The (001) surface plane of rock-salt InAs [Fm$\bar{3}$m, cubic] (d$_{slab}$ = 17.3 Å) was studied in LDA, where its WF equals 4.8 eV. Measurements on InAs (F-43m) find a work function of 4.55 eV (300 K, photoelectric emission).
Within r²SCAN+rVV10, an ultrathin sheet of SnF$_{4}$ [I4/mmm, tetragonal] (layer count 4) is found to have a CBM depth below vacuum of 7.0 eV.
A neutral silicon vacancy defect (site 3 of 5) in PdPt$_{5}$GeSi$_{5}$ [P4mm, tetragonal] (supercell size: 48 atoms) was studied in r2SCAN, where its average outward movement of the atoms coordinating the defect site equals 0.109 angstrom and its largest displacement magnitude among host-lattice atoms equals 0.163 angstrom.
Within rev-vdW-DF2, an ultrathin sheet of MoSeTe [P6$_{3}$mc, hexagonal] (1 layer thick) is found to have a harmonic average of the effective mass of holes over crystal directions of 0.851 m_e.
Within PBE, clausthalite (PbSe) is found to have an ω$_{max}$(Γ) of the simulation cell of 96.20 cm⁻¹.
Within PBEsol, GaAl2As3 [P3m1] is found to have a formation energy per atom of -0.4 eV/atom.
NbNiAl2 [I-4m2] was studied in r2SCAN (remark: doubtful: it includes the strain energy of another functional's geometry), where its formation energy per atom equals -0.3 eV/atom.
Within PBE+D3(BJ), SnSSe [P6$_{3}$mc, hexagonal] is found to have a calculated minimum direct band gap of 0.906 eV.
A neutral calcium vacancy defect in Ca$_{2}$NBr [R$\bar{3}$m, rhombohedral] (+2.25% biaxial epitaxial strain on (0001) (ordered-phase indexing), 28-atom simulation cell, elemental phases as reference) was studied in PBE+D4 (remark: doubtful: it includes the strain energy of another functional's geometry), where its formation energy E$_{f}$ equals 5.0 eV.
Within r2SCAN, the (010) surface plane of Ag$_{2}$O$_{3}$ [Fdd2, orthorhombic] (d$_{slab}$ = 6.5 Å) is found to have a γ$_{surf}$ of 1.2 J m-2.
Within PBE+D3(BJ), the (0001) surface plane of β-Ge$_{3}$N$_{4}$ [P6$_{3}$/m, hexagonal] (d$_{slab}$ = 4.6 Å) is found to have a CBM depth below vacuum of 5.6 eV.
The (11-20) surface of AgInS2 [P3m1] (4.1 Å film) was studied in LDA, where its calculated VBM–CBM gap equals 1.8 eV. As measured, bulk AgInS2 (chalcopyrite, I-42d) has a band gap of 1.9 eV.
An ultrathin sheet of BN [P$\bar{6}$m2, hexagonal] (layer count 2) was studied in LDA (remark: doubtful), where its CBM depth below vacuum equals 1.8 eV. In experiments on BN (cubic, F-43m), the electron affinity is -0.3 eV.
B2 NiAl [Pm$\bar{3}$m, cubic] was studied in LDA, where its formation energy per atom equals -0.7 eV/atom. In experiments on it, the formation enthalpy is -118.4 kJ/mol, or -0.6136 eV/atom (cubic, 298 K).
Within SevenNet-0 (machine-learned potential), BaSrZr$_{2}$O$_{6}$ [P4/mmm, tetragonal] is found to have an atomic volume of 15 Å^3/atom.
An arsenic dopant on a sulfur site (next to 3 Cd and 1 Hg) in Cd$_{2}$HgZnS$_{4}$ [P3m1, trigonal] (25% As doping) was studied in revPBE, where its calculated energy separation between the highest filled and lowest empty states equals 0.000 eV.
Within PBEsol, rock-salt CaSe is found to have a cell length a of 5.876 angstrom, a ρ of 3.898 g/cm³, an avg. NN distance r$_{NN}$ of 2.938 angstrom and an average distance from Ca to its 6 nearest neighbors of 2.938 angstrom. Experiment gives it a = 5.91 Å (host lattice for dilute Eu2+ doping) and a density of 3.77 g/cm³ (B1).
Within vdW-DF-cx, Y2SiGeO7 [Cm] is found to have a conduction-band effective mass of 0.48 m_e.
The (11-20) surface of GaAlN2 [P3m1] (6.3 Å film) was studied in PBE, where its CBM depth below vacuum equals 3.7 eV.
Within r2SCAN, the (11$\bar{2}$0) surface plane of 2H-ZnSe (d$_{slab}$ = 6.0 Å) is found to have an ionization potential of 6.2 eV. When ZnSe (F-43m) is measured, the ionisation energy is 6.76 eV.
Within SevenNet-0 (machine-learned potential), a sheet of SnGeSe2 [Pmc21] (1 layer) (remark: doubtful: it includes the strain energy of another functional's geometry) is found to have a formation energy per atom of -0.3 eV/atom.
HfSnGe$_{4}$Si$_{2}$O$_{16}$ [C2/m, monoclinic] was studied in PBEsol, where its formation energy per atom equals -2.2 eV/atom.
The (10$\bar{1}$0) surface plane of cadmoselite (CdSe) (d$_{slab}$ = 14.9 Å) was studied in PBE+D4, where its CBM depth below vacuum equals 4.6 eV. Measurements on CdSe (hexagonal, P63mc) find an electron affinity of 4.95 eV.
rock-salt CaTe [Fm$\bar{3}$m, cubic] was studied in PBE, where its bulk modulus B$_{0}$ equals 37 GPa. Experimentally, it has a bulk modulus of 42 GPa (NaCl type, mean cation polyhedral modulus, equals crystal's by symmetry).